Relaxed structures from a DFT study of these cases:
- a 2-atom Zn cluster on Ir(111)
- a single Zn adatom on Ir(111)
- a 3-atom Zn cluster on Ir(111)
- a 4-atom Zn cluster on Ir(111)
- a 5-atom Zn cluster on Ir(111)
- a 6-atom Zn cluster on Ir(111)

They can include metastable forms and reference structures, such as a clean host or a free molecule. Learned potentials proposed many of the starting structures, and made any amorphous part.

A slab (Ir64Zn), relaxed in r2SCAN+rVV10 with the first 32 atoms held:
65
Lattice="10.8442 0 0 5.4221 9.3913 0 0 0 25.1" pbc="T T F"
Ir 1.356 0.783 2
Ir 4.067 0.783 2
Ir 6.778 0.783 2
Ir 9.489 0.783 2
Ir 2.711 3.13 2
Ir 5.422 3.13 2
Ir 8.133 3.13 2
Ir 10.844 3.13 2
Ir 4.067 5.478 2
Ir 6.778 5.478 2
Ir 9.489 5.478 2
Ir 12.2 5.478 2
Ir 5.422 7.826 2
Ir 8.133 7.826 2
Ir 10.844 7.826 2
Ir 13.555 7.826 2
Ir 2.711 1.565 4.214
Ir 5.422 1.565 4.214
Ir 8.133 1.565 4.214
Ir 10.844 1.565 4.214
Ir 4.067 3.913 4.214
Ir 6.778 3.913 4.214
Ir 9.489 3.913 4.214
Ir 12.2 3.913 4.214
Ir 5.422 6.261 4.214
Ir 8.133 6.261 4.214
Ir 10.844 6.261 4.214
Ir 13.555 6.261 4.214
Ir 6.778 8.609 4.214
Ir 9.489 8.609 4.214
Ir 12.2 8.609 4.214
Ir 14.911 8.609 4.214
Ir -0.001 -0.001 6.39
Ir 4.061 2.35 6.394
Ir 6.782 2.35 6.394
Ir 9.491 2.355 6.395
Ir 12.195 2.354 6.396
Ir 5.421 4.696 6.393
Ir 8.141 4.694 6.395
Ir 10.842 4.695 6.416
Ir 13.545 4.694 6.395
Ir 4.065 7.043 6.389
Ir 6.777 7.043 6.39
Ir 9.492 7.036 6.396
Ir 12.194 7.036 6.395
Ir 8.131 9.39 6.392
Ir 10.843 9.385 6.394
Ir 13.555 9.39 6.393
Ir 1.361 0.775 8.566
Ir 4.069 0.784 8.566
Ir 6.778 0.784 8.566
Ir 9.485 0.775 8.566
Ir 2.728 3.122 8.566
Ir 5.423 3.13 8.566
Ir 8.119 3.122 8.567
Ir 10.845 3.064 8.593
Ir 4.076 5.478 8.565
Ir 6.769 5.479 8.566
Ir 9.431 5.513 8.593
Ir 12.258 5.512 8.592
Ir 5.423 7.826 8.562
Ir 8.129 7.835 8.566
Ir 10.845 7.845 8.566
Ir 13.56 7.834 8.566
Zn 10.845 4.696 10.506

A slab (Ir64Zn), relaxed in r2SCAN+rVV10 with the first 32 atoms held:
65
Lattice="10.8442 0 0 5.4221 9.3913 0 0 0 25.1" pbc="T T F"
Ir 1.356 0.783 2
Ir 4.067 0.783 2
Ir 6.778 0.783 2
Ir 9.489 0.783 2
Ir 2.711 3.13 2
Ir 5.422 3.13 2
Ir 8.133 3.13 2
Ir 10.844 3.13 2
Ir 4.067 5.478 2
Ir 6.778 5.478 2
Ir 9.489 5.478 2
Ir 12.2 5.478 2
Ir 5.422 7.826 2
Ir 8.133 7.826 2
Ir 10.844 7.826 2
Ir 13.555 7.826 2
Ir 2.711 1.565 4.214
Ir 5.422 1.565 4.214
Ir 8.133 1.565 4.214
Ir 10.844 1.565 4.214
Ir 4.067 3.913 4.214
Ir 6.778 3.913 4.214
Ir 9.489 3.913 4.214
Ir 12.2 3.913 4.214
Ir 5.422 6.261 4.214
Ir 8.133 6.261 4.214
Ir 10.844 6.261 4.214
Ir 13.555 6.261 4.214
Ir 6.778 8.609 4.214
Ir 9.489 8.609 4.214
Ir 12.2 8.609 4.214
Ir 14.911 8.609 4.214
Ir 2.715 0 6.393
Ir 10.839 0.001 6.393
Ir 1.355 2.348 6.389
Ir 4.068 2.343 6.393
Ir 6.777 2.341 6.391
Ir 9.486 2.343 6.393
Ir 5.422 4.695 6.391
Ir 8.133 4.695 6.391
Ir 10.847 4.699 6.393
Ir 13.552 4.699 6.393
Ir 6.777 7.043 6.391
Ir 9.494 7.047 6.391
Ir 14.905 7.046 6.391
Ir 12.199 7.051 6.405
Ir 10.85 9.387 6.405
Ir 13.548 9.387 6.405
Ir 1.355 0.782 8.564
Ir 4.05 0.792 8.571
Ir 6.777 0.834 8.595
Ir 9.504 0.792 8.571
Ir 2.711 3.13 8.564
Ir 5.419 3.139 8.563
Ir 8.136 3.138 8.563
Ir 10.844 3.131 8.564
Ir 4.072 5.472 8.563
Ir 6.778 5.478 8.565
Ir 9.483 5.472 8.563
Ir 12.2 5.459 8.571
Ir 5.43 7.824 8.563
Ir 8.125 7.825 8.563
Ir 10.8 7.801 8.595
Ir 13.599 7.8 8.595
Zn 12.201 8.609 10.529

A slab (Ir64Zn), relaxed in RPBE with the first 32 atoms held:
65
Lattice="10.9924 0 0 5.4962 9.5197 0 0 0 25.4431" pbc="T T F"
Ir 1.375 0.794 2.027
Ir 4.122 0.794 2.027
Ir 6.871 0.794 2.027
Ir 9.619 0.794 2.027
Ir 2.748 3.173 2.027
Ir 5.496 3.173 2.027
Ir 8.244 3.173 2.027
Ir 10.992 3.173 2.027
Ir 4.122 5.553 2.027
Ir 6.871 5.553 2.027
Ir 9.619 5.553 2.027
Ir 12.367 5.553 2.027
Ir 5.496 7.933 2.027
Ir 8.244 7.933 2.027
Ir 10.992 7.933 2.027
Ir 13.74 7.933 2.027
Ir 2.748 1.586 4.272
Ir 5.496 1.586 4.272
Ir 8.244 1.586 4.272
Ir 10.992 1.586 4.272
Ir 4.122 3.966 4.272
Ir 6.871 3.966 4.272
Ir 9.619 3.966 4.272
Ir 12.367 3.966 4.272
Ir 5.496 6.347 4.272
Ir 8.244 6.347 4.272
Ir 10.992 6.347 4.272
Ir 13.74 6.347 4.272
Ir 6.871 8.727 4.272
Ir 9.619 8.727 4.272
Ir 12.367 8.727 4.272
Ir 15.115 8.727 4.272
Ir 0 0 6.474
Ir 2.748 0 6.477
Ir 8.245 0 6.476
Ir 4.118 2.383 6.477
Ir 6.875 2.383 6.477
Ir 9.623 2.388 6.481
Ir 12.363 2.389 6.481
Ir 5.497 4.761 6.476
Ir 8.254 4.76 6.481
Ir 10.993 4.76 6.5
Ir 13.732 4.76 6.481
Ir 4.122 7.14 6.474
Ir 6.871 7.14 6.474
Ir 9.624 7.132 6.481
Ir 12.362 7.132 6.481
Ir 10.993 9.515 6.477
Ir 1.378 0.785 8.679
Ir 4.123 0.794 8.679
Ir 6.868 0.793 8.679
Ir 9.613 0.785 8.679
Ir 10.992 3.108 8.707
Ir 2.764 3.163 8.678
Ir 5.495 3.171 8.678
Ir 8.226 3.163 8.678
Ir 4.131 5.553 8.679
Ir 6.86 5.553 8.679
Ir 9.561 5.585 8.707
Ir 12.423 5.586 8.707
Ir 5.496 7.933 8.676
Ir 8.239 7.941 8.679
Ir 13.744 7.941 8.679
Ir 10.992 7.952 8.678
Zn 10.992 4.759 10.698

A slab (Ir64Zn), relaxed in PBEsol with the first 32 atoms held:
65
Lattice="10.834 0 0 5.417 9.3825 0 0 0 25.0764" pbc="T T F"
Ir 1.355 0.782 1.998
Ir 4.063 0.782 1.998
Ir 6.772 0.782 1.998
Ir 9.48 0.782 1.998
Ir 2.708 3.127 1.998
Ir 5.417 3.127 1.998
Ir 8.125 3.127 1.998
Ir 10.834 3.127 1.998
Ir 4.063 5.473 1.998
Ir 6.772 5.473 1.998
Ir 9.48 5.473 1.998
Ir 12.188 5.473 1.998
Ir 5.417 7.819 1.998
Ir 8.125 7.819 1.998
Ir 10.834 7.819 1.998
Ir 13.542 7.819 1.998
Ir 2.708 1.564 4.21
Ir 5.417 1.564 4.21
Ir 8.125 1.564 4.21
Ir 10.834 1.564 4.21
Ir 4.063 3.909 4.21
Ir 6.772 3.909 4.21
Ir 9.48 3.909 4.21
Ir 12.189 3.909 4.21
Ir 5.417 6.255 4.21
Ir 8.125 6.255 4.21
Ir 10.834 6.255 4.21
Ir 13.542 6.255 4.21
Ir 6.772 8.601 4.21
Ir 9.48 8.601 4.21
Ir 12.188 8.601 4.21
Ir 14.897 8.601 4.21
Ir 0.001 0 6.386
Ir 2.709 0 6.388
Ir 8.126 0 6.388
Ir 4.059 2.348 6.389
Ir 6.776 2.348 6.389
Ir 9.483 2.353 6.393
Ir 12.185 2.353 6.392
Ir 5.418 4.692 6.387
Ir 8.134 4.691 6.393
Ir 10.835 4.692 6.411
Ir 13.535 4.691 6.393
Ir 4.063 7.037 6.386
Ir 6.772 7.037 6.386
Ir 9.485 7.031 6.392
Ir 12.184 7.03 6.393
Ir 10.835 9.378 6.389
Ir 1.358 0.773 8.556
Ir 4.063 0.782 8.556
Ir 6.769 0.782 8.556
Ir 9.474 0.773 8.556
Ir 2.723 3.118 8.558
Ir 5.416 3.125 8.556
Ir 8.11 3.118 8.558
Ir 10.833 3.063 8.582
Ir 4.072 5.473 8.556
Ir 6.761 5.473 8.556
Ir 9.423 5.505 8.582
Ir 12.244 5.505 8.582
Ir 5.417 7.819 8.554
Ir 8.12 7.827 8.556
Ir 10.833 7.836 8.558
Ir 13.547 7.827 8.556
Zn 10.833 4.691 10.506

A slab (Ir64Zn2), relaxed in r2SCAN+rVV10 with the first 32 atoms held:
66
Lattice="10.8442 0 0 5.4221 9.3913 0 0 0 25.1" pbc="T T F"
Ir 1.356 0.783 2
Ir 4.067 0.783 2
Ir 6.778 0.783 2
Ir 9.489 0.783 2
Ir 2.711 3.13 2
Ir 5.422 3.13 2
Ir 8.133 3.13 2
Ir 10.844 3.13 2
Ir 4.067 5.478 2
Ir 6.778 5.478 2
Ir 9.489 5.478 2
Ir 12.2 5.478 2
Ir 5.422 7.826 2
Ir 8.133 7.826 2
Ir 10.844 7.826 2
Ir 13.555 7.826 2
Ir 2.711 1.565 4.214
Ir 5.422 1.565 4.214
Ir 8.133 1.565 4.214
Ir 10.844 1.565 4.214
Ir 4.067 3.913 4.214
Ir 6.778 3.913 4.214
Ir 9.489 3.913 4.214
Ir 12.2 3.913 4.214
Ir 5.422 6.261 4.214
Ir 8.133 6.261 4.214
Ir 10.844 6.261 4.214
Ir 13.555 6.261 4.214
Ir 6.778 8.609 4.214
Ir 9.489 8.609 4.214
Ir 12.2 8.609 4.214
Ir 14.911 8.609 4.214
Ir 8.133 -0.001 6.39
Ir 1.354 2.345 6.39
Ir 4.067 2.345 6.39
Ir 6.778 2.347 6.391
Ir 9.487 2.347 6.391
Ir 5.424 4.702 6.388
Ir 8.133 4.712 6.405
Ir 10.842 4.701 6.388
Ir 13.555 4.702 6.397
Ir 4.071 7.042 6.393
Ir 6.782 7.042 6.416
Ir 9.483 7.042 6.416
Ir 12.195 7.042 6.393
Ir 5.426 9.382 6.397
Ir 8.133 9.38 6.399
Ir 10.839 9.382 6.398
Ir 1.35 0.809 8.563
Ir 4.072 0.809 8.563
Ir 6.781 0.787 8.564
Ir 9.485 0.787 8.564
Ir 2.711 3.13 8.564
Ir 5.418 3.124 8.563
Ir 8.133 3.115 8.566
Ir 10.848 3.124 8.564
Ir 6.764 5.41 8.592
Ir 9.503 5.41 8.592
Ir 4.054 5.469 8.566
Ir 12.212 5.469 8.566
Ir 13.555 7.827 8.564
Ir 5.367 7.85 8.604
Ir 8.133 7.886 8.594
Ir 10.899 7.85 8.604
Zn 6.779 7.056 10.547
Zn 9.488 7.059 10.547

A slab (Ir64Zn2), relaxed in r2SCAN+rVV10 with the first 32 atoms held:
66
Lattice="10.8442 0 0 5.4221 9.3913 0 0 0 25.1" pbc="T T F"
Ir 1.356 0.783 2
Ir 4.067 0.783 2
Ir 6.778 0.783 2
Ir 9.489 0.783 2
Ir 2.711 3.13 2
Ir 5.422 3.13 2
Ir 8.133 3.13 2
Ir 10.844 3.13 2
Ir 4.067 5.478 2
Ir 6.778 5.478 2
Ir 9.489 5.478 2
Ir 12.2 5.478 2
Ir 5.422 7.826 2
Ir 8.133 7.826 2
Ir 10.844 7.826 2
Ir 13.555 7.826 2
Ir 2.711 1.565 4.214
Ir 5.422 1.565 4.214
Ir 8.133 1.565 4.214
Ir 10.844 1.565 4.214
Ir 4.067 3.913 4.214
Ir 6.778 3.913 4.214
Ir 9.489 3.913 4.214
Ir 12.2 3.913 4.214
Ir 5.422 6.261 4.214
Ir 8.133 6.261 4.214
Ir 10.844 6.261 4.214
Ir 13.555 6.261 4.214
Ir 6.778 8.609 4.214
Ir 9.489 8.609 4.214
Ir 12.2 8.609 4.214
Ir 14.911 8.609 4.214
Ir 0 0.001 6.394
Ir 1.357 2.343 6.391
Ir 4.068 2.343 6.386
Ir 6.776 2.343 6.386
Ir 9.487 2.343 6.391
Ir 2.711 4.697 6.389
Ir 5.422 4.697 6.39
Ir 8.133 4.697 6.389
Ir 10.844 4.702 6.395
Ir 4.066 7.045 6.386
Ir 6.778 7.045 6.386
Ir 9.49 7.054 6.403
Ir 12.198 7.054 6.403
Ir 8.144 9.387 6.408
Ir 10.844 9.39 6.413
Ir 13.544 9.387 6.408
Ir 1.341 0.79 8.571
Ir 4.042 0.834 8.596
Ir 6.802 0.834 8.596
Ir 9.503 0.79 8.57
Ir 2.712 3.137 8.562
Ir 5.422 3.138 8.56
Ir 8.132 3.137 8.561
Ir 10.844 3.131 8.564
Ir 12.21 5.45 8.566
Ir 4.07 5.474 8.563
Ir 6.775 5.475 8.563
Ir 9.479 5.45 8.566
Ir 5.422 7.826 8.561
Ir 8.096 7.81 8.605
Ir 10.844 7.764 8.594
Ir 13.591 7.81 8.604
Zn 9.509 8.589 10.57
Zn 12.177 8.593 10.57

A slab (Ir64Zn2), relaxed in r2SCAN+rVV10 with the first 32 atoms held:
66
Lattice="10.8442 0 0 5.4221 9.3913 0 0 0 25.1" pbc="T T F"
Ir 1.356 0.783 2
Ir 4.067 0.783 2
Ir 6.778 0.783 2
Ir 9.489 0.783 2
Ir 2.711 3.13 2
Ir 5.422 3.13 2
Ir 8.133 3.13 2
Ir 10.844 3.13 2
Ir 4.067 5.478 2
Ir 6.778 5.478 2
Ir 9.489 5.478 2
Ir 12.2 5.478 2
Ir 5.422 7.826 2
Ir 8.133 7.826 2
Ir 10.844 7.826 2
Ir 13.555 7.826 2
Ir 2.711 1.565 4.214
Ir 5.422 1.565 4.214
Ir 8.133 1.565 4.214
Ir 10.844 1.565 4.214
Ir 4.067 3.913 4.214
Ir 6.778 3.913 4.214
Ir 9.489 3.913 4.214
Ir 12.2 3.913 4.214
Ir 5.422 6.261 4.214
Ir 8.133 6.261 4.214
Ir 10.844 6.261 4.214
Ir 13.555 6.261 4.214
Ir 6.778 8.609 4.214
Ir 9.489 8.609 4.214
Ir 12.2 8.609 4.214
Ir 14.911 8.609 4.214
Ir 10.843 0 6.394
Ir 1.355 2.347 6.39
Ir 4.07 2.341 6.395
Ir 6.771 2.341 6.395
Ir 9.487 2.347 6.39
Ir 5.421 4.689 6.395
Ir 8.132 4.695 6.394
Ir 10.843 4.695 6.39
Ir 13.553 4.695 6.393
Ir 6.782 7.046 6.395
Ir 12.196 7.05 6.395
Ir 14.905 7.045 6.395
Ir 9.49 7.05 6.395
Ir 8.14 9.389 6.395
Ir 10.842 9.39 6.417
Ir 13.546 9.389 6.395
Ir 1.349 0.783 8.567
Ir 4.014 0.814 8.592
Ir 6.83 0.813 8.591
Ir 9.496 0.783 8.567
Ir 2.707 3.137 8.567
Ir 5.423 3.147 8.568
Ir 8.137 3.137 8.567
Ir 10.845 3.131 8.563
Ir 4.069 5.479 8.567
Ir 6.778 5.48 8.567
Ir 9.486 5.472 8.567
Ir 12.203 5.472 8.567
Ir 5.423 7.825 8.567
Ir 8.12 7.819 8.569
Ir 10.845 7.765 8.592
Ir 13.57 7.818 8.568
Zn 5.423 0.001 10.521
Zn 10.81 9.347 12.953

A slab (Ir64Zn2), relaxed in r2SCAN+rVV10 with the first 32 atoms held:
66
Lattice="10.8442 0 0 5.4221 9.3913 0 0 0 25.1" pbc="T T F"
Ir 1.356 0.783 2
Ir 4.067 0.783 2
Ir 6.778 0.783 2
Ir 9.489 0.783 2
Ir 2.711 3.13 2
Ir 5.422 3.13 2
Ir 8.133 3.13 2
Ir 10.844 3.13 2
Ir 4.067 5.478 2
Ir 6.778 5.478 2
Ir 9.489 5.478 2
Ir 12.2 5.478 2
Ir 5.422 7.826 2
Ir 8.133 7.826 2
Ir 10.844 7.826 2
Ir 13.555 7.826 2
Ir 2.711 1.565 4.214
Ir 5.422 1.565 4.214
Ir 8.133 1.565 4.214
Ir 10.844 1.565 4.214
Ir 4.067 3.913 4.214
Ir 6.778 3.913 4.214
Ir 9.489 3.913 4.214
Ir 12.2 3.913 4.214
Ir 5.422 6.261 4.214
Ir 8.133 6.261 4.214
Ir 10.844 6.261 4.214
Ir 13.555 6.261 4.214
Ir 6.778 8.609 4.214
Ir 9.489 8.609 4.214
Ir 12.2 8.609 4.214
Ir 14.911 8.609 4.214
Ir 5.421 -0.001 6.392
Ir 8.135 0.003 6.394
Ir 10.84 0.003 6.394
Ir 4.066 2.347 6.392
Ir 6.78 2.349 6.388
Ir 12.195 2.348 6.388
Ir 9.487 2.355 6.405
Ir 5.425 4.696 6.394
Ir 8.138 4.691 6.405
Ir 10.836 4.691 6.405
Ir 13.549 4.696 6.394
Ir 4.065 7.043 6.39
Ir 6.778 7.038 6.394
Ir 9.487 7.039 6.388
Ir 12.197 7.038 6.394
Ir 8.132 9.39 6.392
Ir 1.361 0.778 8.564
Ir 4.068 0.783 8.567
Ir 6.774 0.779 8.564
Ir 9.489 0.765 8.575
Ir 2.718 3.129 8.564
Ir 5.417 3.129 8.564
Ir 8.095 3.108 8.593
Ir 10.884 3.108 8.592
Ir 4.067 5.478 8.566
Ir 6.763 5.487 8.575
Ir 9.489 5.524 8.592
Ir 12.215 5.487 8.575
Ir 5.423 7.826 8.566
Ir 8.132 7.833 8.564
Ir 10.847 7.833 8.564
Ir 13.555 7.827 8.566
Zn 9.491 3.915 10.54
Zn 9.489 3.875 12.969

A slab (Ir64Zn2), relaxed in RPBE with the first 32 atoms held:
66
Lattice="10.9924 0 0 5.4962 9.5197 0 0 0 25.4431" pbc="T T F"
Ir 1.375 0.794 2.027
Ir 4.122 0.794 2.027
Ir 6.871 0.794 2.027
Ir 9.619 0.794 2.027
Ir 2.748 3.173 2.027
Ir 5.496 3.173 2.027
Ir 8.244 3.173 2.027
Ir 10.992 3.173 2.027
Ir 4.122 5.553 2.027
Ir 6.871 5.553 2.027
Ir 9.619 5.553 2.027
Ir 12.367 5.553 2.027
Ir 5.496 7.933 2.027
Ir 8.244 7.933 2.027
Ir 10.992 7.933 2.027
Ir 13.74 7.933 2.027
Ir 2.748 1.586 4.272
Ir 5.496 1.586 4.272
Ir 8.244 1.586 4.272
Ir 10.992 1.586 4.272
Ir 4.122 3.966 4.272
Ir 6.871 3.966 4.272
Ir 9.619 3.966 4.272
Ir 12.367 3.966 4.272
Ir 5.496 6.347 4.272
Ir 8.244 6.347 4.272
Ir 10.992 6.347 4.272
Ir 13.74 6.347 4.272
Ir 6.871 8.727 4.272
Ir 9.619 8.727 4.272
Ir 12.367 8.727 4.272
Ir 15.115 8.727 4.272
Ir 8.244 0 6.473
Ir 1.373 2.377 6.473
Ir 4.123 2.377 6.473
Ir 6.871 2.379 6.474
Ir 9.617 2.379 6.474
Ir 5.499 4.766 6.473
Ir 8.244 4.778 6.491
Ir 10.99 4.766 6.473
Ir 13.741 4.766 6.478
Ir 4.128 7.14 6.478
Ir 6.877 7.14 6.501
Ir 9.612 7.139 6.501
Ir 12.361 7.14 6.478
Ir 5.501 9.511 6.482
Ir 8.244 9.506 6.486
Ir 10.988 9.511 6.482
Ir 1.368 0.819 8.676
Ir 4.128 0.82 8.676
Ir 6.874 0.798 8.677
Ir 9.615 0.798 8.677
Ir 2.748 3.172 8.676
Ir 5.492 3.167 8.675
Ir 8.244 3.158 8.678
Ir 10.997 3.167 8.676
Ir 4.109 5.543 8.677
Ir 6.856 5.485 8.705
Ir 9.632 5.485 8.705
Ir 12.38 5.543 8.677
Ir 13.74 7.934 8.676
Ir 5.441 7.958 8.714
Ir 8.244 7.989 8.717
Ir 11.048 7.958 8.714
Zn 6.846 7.153 10.736
Zn 9.643 7.154 10.736

A slab (Ir64Zn2), relaxed in PBEsol with the first 32 atoms held:
66
Lattice="10.834 0 0 5.417 9.3825 0 0 0 25.0764" pbc="T T F"
Ir 1.355 0.782 1.998
Ir 4.063 0.782 1.998
Ir 6.772 0.782 1.998
Ir 9.48 0.782 1.998
Ir 2.708 3.127 1.998
Ir 5.417 3.127 1.998
Ir 8.125 3.127 1.998
Ir 10.834 3.127 1.998
Ir 4.063 5.473 1.998
Ir 6.772 5.473 1.998
Ir 9.48 5.473 1.998
Ir 12.188 5.473 1.998
Ir 5.417 7.819 1.998
Ir 8.125 7.819 1.998
Ir 10.834 7.819 1.998
Ir 13.542 7.819 1.998
Ir 2.708 1.564 4.21
Ir 5.417 1.564 4.21
Ir 8.125 1.564 4.21
Ir 10.834 1.564 4.21
Ir 4.063 3.909 4.21
Ir 6.772 3.909 4.21
Ir 9.48 3.909 4.21
Ir 12.189 3.909 4.21
Ir 5.417 6.255 4.21
Ir 8.125 6.255 4.21
Ir 10.834 6.255 4.21
Ir 13.542 6.255 4.21
Ir 6.772 8.601 4.21
Ir 9.48 8.601 4.21
Ir 12.188 8.601 4.21
Ir 14.897 8.601 4.21
Ir 8.126 0 6.387
Ir 1.353 2.343 6.385
Ir 4.064 2.343 6.385
Ir 6.772 2.344 6.386
Ir 9.479 2.344 6.386
Ir 5.419 4.697 6.386
Ir 8.126 4.707 6.401
Ir 10.832 4.697 6.386
Ir 13.543 4.697 6.39
Ir 4.068 7.036 6.39
Ir 6.776 7.036 6.411
Ir 9.475 7.036 6.411
Ir 12.183 7.036 6.389
Ir 5.421 9.375 6.394
Ir 8.126 9.373 6.395
Ir 10.83 9.375 6.394
Ir 1.349 0.808 8.555
Ir 4.069 0.808 8.555
Ir 6.775 0.787 8.556
Ir 9.476 0.787 8.556
Ir 2.708 3.127 8.554
Ir 5.412 3.121 8.554
Ir 8.126 3.111 8.556
Ir 10.839 3.121 8.554
Ir 6.758 5.406 8.582
Ir 9.493 5.406 8.582
Ir 4.051 5.464 8.557
Ir 12.201 5.464 8.557
Ir 5.363 7.843 8.591
Ir 10.888 7.843 8.591
Ir 13.543 7.82 8.556
Ir 8.126 7.878 8.584
Zn 6.769 7.047 10.543
Zn 9.483 7.048 10.543

A slab (Ir64Zn2), relaxed in RPBE with the first 32 atoms held:
66
Lattice="10.9924 0 0 5.4962 9.5197 0 0 0 25.4431" pbc="T T F"
Ir 1.375 0.794 2.027
Ir 4.122 0.794 2.027
Ir 6.871 0.794 2.027
Ir 9.619 0.794 2.027
Ir 2.748 3.173 2.027
Ir 5.496 3.173 2.027
Ir 8.244 3.173 2.027
Ir 10.992 3.173 2.027
Ir 4.122 5.553 2.027
Ir 6.871 5.553 2.027
Ir 9.619 5.553 2.027
Ir 12.367 5.553 2.027
Ir 5.496 7.933 2.027
Ir 8.244 7.933 2.027
Ir 10.992 7.933 2.027
Ir 13.74 7.933 2.027
Ir 2.748 1.586 4.272
Ir 5.496 1.586 4.272
Ir 8.244 1.586 4.272
Ir 10.992 1.586 4.272
Ir 4.122 3.966 4.272
Ir 6.871 3.966 4.272
Ir 9.619 3.966 4.272
Ir 12.367 3.966 4.272
Ir 5.496 6.347 4.272
Ir 8.244 6.347 4.272
Ir 10.992 6.347 4.272
Ir 13.74 6.347 4.272
Ir 6.871 8.727 4.272
Ir 9.619 8.727 4.272
Ir 12.367 8.727 4.272
Ir 15.115 8.727 4.272
Ir 0.001 0.001 6.477
Ir 2.757 0 6.481
Ir 5.497 0 6.5
Ir 8.236 0 6.481
Ir 1.375 2.38 6.475
Ir 4.128 2.373 6.481
Ir 6.866 2.373 6.481
Ir 9.619 2.38 6.475
Ir 2.749 4.76 6.477
Ir 5.497 4.755 6.477
Ir 8.245 4.76 6.477
Ir 10.993 4.76 6.475
Ir 6.875 7.143 6.477
Ir 9.623 7.148 6.481
Ir 12.363 7.148 6.481
Ir 15.111 7.143 6.477
Ir 1.366 0.794 8.679
Ir 4.074 0.821 8.708
Ir 6.918 0.821 8.709
Ir 9.626 0.794 8.679
Ir 2.744 3.179 8.679
Ir 5.496 3.191 8.679
Ir 8.248 3.179 8.679
Ir 10.992 3.173 8.677
Ir 9.615 5.546 8.679
Ir 12.369 5.546 8.679
Ir 4.123 5.554 8.679
Ir 6.868 5.554 8.679
Ir 5.496 7.931 8.679
Ir 8.229 7.924 8.679
Ir 10.992 7.878 8.707
Ir 13.756 7.924 8.679
Zn 5.496 -0.001 10.719
Zn 10.986 9.506 13.291

A slab (Ir64Zn2), relaxed in PBEsol with the first 32 atoms held:
66
Lattice="10.834 0 0 5.417 9.3825 0 0 0 25.0764" pbc="T T F"
Ir 1.355 0.782 1.998
Ir 4.063 0.782 1.998
Ir 6.772 0.782 1.998
Ir 9.48 0.782 1.998
Ir 2.708 3.127 1.998
Ir 5.417 3.127 1.998
Ir 8.125 3.127 1.998
Ir 10.834 3.127 1.998
Ir 4.063 5.473 1.998
Ir 6.772 5.473 1.998
Ir 9.48 5.473 1.998
Ir 12.188 5.473 1.998
Ir 5.417 7.819 1.998
Ir 8.125 7.819 1.998
Ir 10.834 7.819 1.998
Ir 13.542 7.819 1.998
Ir 2.708 1.564 4.21
Ir 5.417 1.564 4.21
Ir 8.125 1.564 4.21
Ir 10.834 1.564 4.21
Ir 4.063 3.909 4.21
Ir 6.772 3.909 4.21
Ir 9.48 3.909 4.21
Ir 12.189 3.909 4.21
Ir 5.417 6.255 4.21
Ir 8.125 6.255 4.21
Ir 10.834 6.255 4.21
Ir 13.542 6.255 4.21
Ir 6.772 8.601 4.21
Ir 9.48 8.601 4.21
Ir 12.188 8.601 4.21
Ir 14.897 8.601 4.21
Ir 0.001 0.001 6.388
Ir 2.716 -0.001 6.392
Ir 5.418 0 6.411
Ir 8.118 -0.001 6.392
Ir 1.355 2.346 6.387
Ir 4.068 2.34 6.392
Ir 6.767 2.34 6.392
Ir 9.48 2.346 6.387
Ir 2.709 4.691 6.389
Ir 5.418 4.687 6.39
Ir 8.126 4.691 6.388
Ir 10.835 4.692 6.387
Ir 6.775 7.039 6.39
Ir 9.483 7.044 6.392
Ir 12.186 7.044 6.392
Ir 14.893 7.04 6.39
Ir 1.346 0.782 8.557
Ir 4.012 0.81 8.582
Ir 6.821 0.81 8.583
Ir 9.487 0.782 8.557
Ir 2.704 3.134 8.557
Ir 5.416 3.143 8.559
Ir 8.129 3.134 8.557
Ir 10.834 3.127 8.554
Ir 4.063 5.473 8.557
Ir 6.769 5.473 8.557
Ir 9.476 5.466 8.557
Ir 12.191 5.466 8.557
Ir 5.416 7.817 8.557
Ir 8.111 7.81 8.559
Ir 10.833 7.761 8.582
Ir 13.556 7.81 8.559
Zn 5.416 -0.001 10.525
Zn 10.81 9.351 12.96

A slab (Ir64Zn3), relaxed in r2SCAN+rVV10 with the first 32 atoms held:
67
Lattice="10.8442 0 0 5.4221 9.3913 0 0 0 25.1" pbc="T T F"
Ir 1.356 0.783 2
Ir 4.067 0.783 2
Ir 6.778 0.783 2
Ir 9.489 0.783 2
Ir 2.711 3.13 2
Ir 5.422 3.13 2
Ir 8.133 3.13 2
Ir 10.844 3.13 2
Ir 4.067 5.478 2
Ir 6.778 5.478 2
Ir 9.489 5.478 2
Ir 12.2 5.478 2
Ir 5.422 7.826 2
Ir 8.133 7.826 2
Ir 10.844 7.826 2
Ir 13.555 7.826 2
Ir 2.711 1.565 4.214
Ir 5.422 1.565 4.214
Ir 8.133 1.565 4.214
Ir 10.844 1.565 4.214
Ir 4.067 3.913 4.214
Ir 6.778 3.913 4.214
Ir 9.489 3.913 4.214
Ir 12.2 3.913 4.214
Ir 5.422 6.261 4.214
Ir 8.133 6.261 4.214
Ir 10.844 6.261 4.214
Ir 13.555 6.261 4.214
Ir 6.778 8.609 4.214
Ir 9.489 8.609 4.214
Ir 12.2 8.609 4.214
Ir 14.911 8.609 4.214
Ir -0.001 0 6.421
Ir 4.06 2.344 6.392
Ir 6.783 2.344 6.393
Ir 9.498 2.343 6.4
Ir 12.189 2.343 6.4
Ir 5.422 4.703 6.392
Ir 8.134 4.696 6.39
Ir 10.844 4.695 6.391
Ir 13.553 4.696 6.39
Ir 9.488 7.043 6.391
Ir 12.2 7.043 6.391
Ir 6.778 7.054 6.4
Ir 14.909 7.054 6.4
Ir 8.124 9.385 6.4
Ir 10.844 9.389 6.39
Ir 13.563 9.385 6.4
Ir 1.421 0.821 8.599
Ir 4.089 0.787 8.565
Ir 6.755 0.787 8.565
Ir 9.422 0.821 8.599
Ir 2.726 3.147 8.565
Ir 5.422 3.13 8.562
Ir 8.118 3.148 8.565
Ir 10.844 3.162 8.61
Ir 4.059 5.456 8.565
Ir 6.785 5.456 8.565
Ir 9.487 5.478 8.563
Ir 12.2 5.478 8.563
Ir 5.422 7.75 8.599
Ir 8.16 7.81 8.61
Ir 10.844 7.827 8.564
Ir 13.528 7.81 8.61
Zn 10.844 1.52 10.607
Zn 6.739 8.631 10.607
Zn 14.949 8.631 10.607
